Calculated properties

At the HSE06+D3 level, Al2SbSe4 (No. 126) shows a computed bandgap energy of 2.72 eV.